Computed values

- magnesium oxide MgO, copper atom occupying a magnesium lattice site (CuMg), spin state with total moment 2 μB for defect charge +1 and 1 μB for defect charge 0: DD-r2SCAN (1+/0) CTL above the VBM 2.20 eV, (1+/0) CTL below the CBM 6.43 eV
- ZrSiO4 [I41/amd], vacancy of O next to a vacancy of O, charge +1, spin 1/2, about C2v symmetry, nucleus: O with 1 Si at 1.65 Å and 2 Zr at 2.12 to 2.25 Å, 3.85 Å from the atom with the most spin, mean of 2 alike: DD-PBE0 on HSE06 geometries (remark: the sign means little, as η is near 1) ¹⁷O quadrupole coupling constant 3.27 MHz
- gaseous SnMeCl3, name: trichloro(methyl)tin: binary-encounter-Bethe (BEB) theory on G0W0 levels//ωB97X-D3(BJ) (remark: not checked against measurements) electron energy at the peak of the ionisation cross section 67 eV
- corundum (Al2O3), chlorine–silicon defect pair (ClO–SiAl), charge -1, spin 1/2, about C1 symmetry, nucleus: Cl with 3 Al at 2.13 to 2.22 Å, part of the defect, 2.71 Å from the atom with the most spin: HSE06 hybrid DFT spin density integrated over the atom's Voronoi cell 0.071 electrons, s-orbital spin population in the atom's PAW sphere 0.005 electrons, l = 1 component of the spin population in the atom's PAW sphere 0.014 electrons, d contribution to the site's PAW-sphere spin magnetisation 0.019 electrons
- luzonite AlAs4Ga3, chromium in an interstitial position (Cr_i), alloy with ordered site occupancies: DD-RSH-CAM (remark: a lower state may be missing; a less sure level; may be too deep; less sure for a partly filled d or f shell; this method missed its lab check) (1+/0) CTL above the VBM 1.80 eV, (1+/0) CTL below the CBM 0.09 eV
- a single Re adatom on Hf(0001): r2SCAN+rVV10 (remark: this method missed its lab check on metal adatoms; the slab's magnetism may be an artefact) adatom adsorption energy E_ads (gas-phase atom as zero, negative if bound) -5.920 eV
- hydroxylated anatase TiO2(001) at a terminal OH coverage of 4.7 nm⁻², Mg atom (in C5H5Mg; bonded to 5 C, and to 3 O of the surface) of the adsorbed product of the step O-H* + MgCp2 → O-Mg(C5H5)* + CpH, adsorbed at an areal density of 0.78/nm²: r2SCAN on r2SCAN+rVV10 geometries (remark: the real surface's full reconstruction is left out; the product may have lower forms) Bader atomic charge q(Mg) in the electronic ground state 1.69 e, Q_Bader of Mg (final state, incl. core-hole charge) 2.25 e, Bader electron gain ΔN of the adsorbate in response to core ionization (overestimates the transferred charge) 0.21
- gallium nitride GaN, tin–hydrogen defect pair (Sn_Ga–H_i), μ_tot(q = +2) = 0 μB, μ_tot(q = +1) = 1 μB, q = +2 in a metastable atomic configuration: HSE06 + one-dimensional multiphonon theory (remark: one charge is never the lowest (negative U); the pair isn't bound at some charges; one vibration describes it poorly; from an extrapolated curve; other routes probably dominate; such values missed their lab check badly, and real capture can be far faster) σ_n(T = 300 K) for direct multiphonon capture of an electron at a defect of charge +2 4.7e-16 cm², σ_n(T = 150 K) for direct multiphonon capture of an electron at a defect of charge +2 2e-18 cm², σ_n(T = 450 K) for direct multiphonon capture of an electron at a defect of charge +2 4.1e-15 cm², nonradiative electron capture coefficient at 300 K, direct multiphonon emission, for a center initially in charge state +2 1.2e-08 cm³/s, thermal activation energy of σ_n near 300 K, electron capture at q = +2 0.17 eV
- an extra Ta atom in amorphous Si3N4, charge +2, mean over cells' lowest sites: r2SCAN meta-GGA (remark: a learned potential made the glass; the guest binds to a flaw of the glass in some cells) QTAIM charge of Ta 2.00 e, N↑ − N↓ 1 μB
- N on O's site with added H near the interface of amorphous SiO2 on amorphous InGaZnO4 (model 2), 3.5 Å into the amorphous InGaZnO4 from interface 2: HSE06 hybrid DFT (remark: one site in one model; includes a wider rearrangement of the stack; not checked against measurements) energy released on binding a free H atom, with the Fermi level at mid-gap of amorphous InGaZnO4 4.18 eV
- monoclinic O2Zr, chlorine atom occupying an oxygen lattice site (ClO), charge +3, on the O site with 3 Zr at 2.05 to 2.16 Å, atom: O with 1 Cl at 1.80 Å and 3 Zr at 2.21 to 2.39 Å, 1.8 Å from the defect: r2SCAN meta-GGA (remark: metastable, as the same atoms form a lower defect) ground-state q_Bader(O) -0.98 e, change in O Bader charge relative to the perfect crystal 0.32 e
- clean (110)-oriented RuAl surface, surface Ru atom (bonded to H, 6 Al and 4 Ru, and to C and Ru of the adsorbate; 0.2 Å above the adsorbate-free surface's top heavy atom) beside intact adsorbed (2,4-dimethylpentadienyl)(ethylcyclopentadienyl)ruthenium, adsorbed at an areal density of 1.00/nm²: PBEsol ΔSCF on r2SCAN+rVV10 geometries (remark: its lab check passed, but had no case like this; partly dissociated, with a bond stretched by over 18%; its calibration, in a metal, may not carry over) binding energy of the Ru 3d5/2 photoemission line (zero at the Fermi level, calibrated using one measured line) 279.13 eV
- cubic zirconium nitride ZrN(110) surface [Fm-3m], 16.2 Å slab model cleaved across an interlayer gap of 1.62 Å, relaxed with (1×1) periodicity, each face ending in Zr and N, Zr atom 1.47 Å deeper than the atom nearest the vacuum: r2SCAN meta-GGA (remark: r2SCAN probably overstates the clean faces' magnetism) vertical shift from the bulk lattice site (positive towards the vacuum) 0.09 Å, in-plane displacement from the bulk position 0.00 Å, partial charge from Bader analysis 2.09 e, minimum Zr-N distance 2.14 Å, atomic magnetic moment 0.01 μB
- NH2/H-terminated Si(100)-(2×1) (one of each per dimer, all NH2 on the same side of the dimer row), surface N atom (bonded to 2 H and Si, and to Zr of the adsorbate; 0.1 Å below the adsorbate-free surface's top heavy atom) beside intact adsorbed Zr(NMe2)4, adsorbed at an areal density of 0.85/nm²: PBEsol ΔSCF on r2SCAN+rVV10 geometries (remark: its lab check passed, but had no case like this) N 1s core ionization energy (relative to the vacuum level of the surface with no adsorbate, calibrated using one experimental peak) 402.66 eV
- a Ge dangling bond (backed by two Si and one Ge) near the interface of SiO2 on relaxed Si0.5Ge0.5(001), 0.5 Å into the Si0.5Ge0.5 from interface 2, total charge 0, reaction: Ge-H + NH3 → Ge-NH2 + H2: HISS (remark: one path at one site in one model; the bonds that change differ from those named; an end point may not be fully relaxed; not checked against measurements) initial state (IS) energy with the noninteracting neutral passivated defect and NH3 gas molecule as the reference 0.15 eV, E(TS) w.r.t. isolated passivated site (q = 0) + gas-phase NH3 1.79 eV, energy of the reaction end point, taking the isolated charge-neutral passivated site plus NH3(g) as zero 1.43 eV
- (111)-oriented aluminum with 29.0 × 10¹⁴ fluorine atoms/cm² added to its bare surface, recoil ejection of F from the surface, single recoil event of 10.41 eV, outermost F knocked outward at 0° to the surface normal, 2 F-Al bonds to the substrate, 0.83 nm² supercell at 0 K: r2SCAN molecular dynamics (remark: the fragment may still share charge with the slab where its flight was stopped) local magnetic moment in the atomic spheres of the F at 5.35 fs 0.00 μB, local magnetic moment in the atomic spheres of the F at 11.3 fs 0.00 μB, local magnetic moment in the atomic spheres of the F at 16.98 fs 0.00 μB, local magnetic moment in the atomic spheres of the F at 24.87 fs 0.00 μB, local magnetic moment in the atomic spheres of the F at 34.03 fs 0.23 μB, local magnetic moment in the atomic spheres of the F at 42.61 fs 0.20 μB
- a-InGaO (In:Ga = 1:1), O atom (neighbours Ga at 1.87 Å (which has 5 O), Ga at 2.11 Å (3 O), In at 2.23 Å (6 O), In at 2.30 Å (5 O); 2.84 Å from the defect) at an O vacancy holding one H (charge -1; as H on metal; the missing O was bonded to 3 In and 1 Ga; nearest metals Ga at 1.9 Å, In at 2.4 Å, In at 2.6 Å, In at 2.7 Å and In at 3.1 Å): LAK ΔSCF on r2SCAN geometries (remark: not checked against measurements; a learned potential made the glass; it may ionize in a larger cell; metals trap two of the electrons, and in HSE06 such forms are almost never as stable as charge +1; includes a lasting rearrangement of the glass; without the cell's charged background, about 0.2 eV higher per unit of positive charge) O 1s BE shift vs. mean O BE of the defect-free film 0.31 eV
- a Ge vacancy near the interface of GeO2 on Ge(001), 2.1 Å into the Ge from interface 1, at a site bonded to 4 Ge, Fermi level at the VBM of Ge, against Ge: HISS (remark: one site in one model; the defect moves or rebonds away from this site; includes a wider rearrangement of the stack; not converged with the cell's size; not checked against measurements) formation energy of the defect with charge q = 0 1.95 eV, formation energy of the defect with charge q = -1 2.35 eV, formation energy of the defect with charge q = -2 3.09 eV
- reaction Ru(hfac)2(CO)2* → Ru(hfac)2(CO)* + CO* on Ru(0001) precovered with 13.2 Al per nm², 1.59 nm² cell, hfac: hexafluoroacetylacetonate: RPBE//rev-vdW-DF2 (remark: the surface itself rearranges; the search may have missed a lower arrangement of the layer; it binds differently on the clean surface) coverage-induced shift of the transition-state energy from its clean-surface value, both relative to the gas phase -0.06 eV
- InGaZnO4 in a low-density amorphous state at 5.53 g/cm³, In atom (bonded to 6 O; 2.71 Å from the defect) at interstitial H (charge +1; as a hydroxyl; nearest metals In at 2.7 Å, In at 2.8 Å, In at 3.0 Å, Ga at 3.2 Å and Ga at 3.3 Å): r2SCAN meta-GGA (remark: not checked against measurements; a learned potential made the glass; includes a lasting rearrangement of the glass; without the cell's charged background, about 0.2 eV higher per unit of positive charge; with the core hole its sign may differ) In 1s binding energy shift in the initial-state approximation, relative to the In mean in the pristine film -0.09 eV, In 1s binding energy shift in the initial-state approximation, relative to the same atom without the defect -0.04 eV
- HCOOH* → HCOO* + H* on Rh(111) with 2.5 nm⁻² of preadsorbed N,N'-dimethylacetamidinate, 1.57 nm² cell, Me-amd: N,N'-dimethylacetamidinate: optB88-vdW//rev-vdW-DF2 (remark: the same calculation in rev-vdW-DF2 missed its lab check on clean surfaces' barriers) intrinsic activation energy of the surface step, from the adsorbed reactant 0.44 eV, E_a,rev (from separately adsorbed products) 0.98 eV
- amorphous In-Zn oxide (In:Zn = 1:5), O atom (bonded to 4 Zn; 3.00 Å from the defect) at an O vacancy holding one H (charge +1; as H on metal; the missing O was bonded to 4 Zn; nearest metals Zn at 1.9 Å, Zn at 1.9 Å, Zn at 2.1 Å, Zn at 2.6 Å and Zn at 3.2 Å): r2SCAN meta-GGA (remark: such values missed their lab check; a learned potential made the glass) electric quadrupole coupling constant C_Q of the O-17 nucleus 1.65 MHz, η_Q 0.40
- Zr3Al [Pm-3m], interstitial O next to a vacancy of Zr: DFT (PBEsol) (remark: not checked against measurements) formation energy relative to the most stable O site in the extreme Zr-rich limit, where a native defect has zero formation energy 1.93 eV, formation energy relative to the most stable O site in the extreme Al-rich limit, where a native defect has zero formation energy 1.50 eV, formation energy above that of the most favorable O site, for chemical potentials at the middle of their allowed range 1.71 eV
- a-InGaO (In:Ga = 2:1), O atom (bonded to 3 In and 1 Ga; 3.89 Å from the defect) at an O vacancy holding one H (charge +1; as H on metal; the missing O was bonded to 2 In and 1 Ga; nearest metals In at 1.9 Å, Ga at 2.0 Å, In at 2.5 Å, In at 3.4 Å and In at 3.4 Å): r2SCAN meta-GGA (remark: not checked against measurements; a learned potential made the glass; without the cell's charged background, about 0.2 eV higher per unit of positive charge; with the core hole its sign may differ) O 1s binding energy shift in the initial-state approximation, relative to the O mean in the pristine film 0.56 eV, O 1s binding energy shift in the initial-state approximation, relative to the same atom without the defect 0.09 eV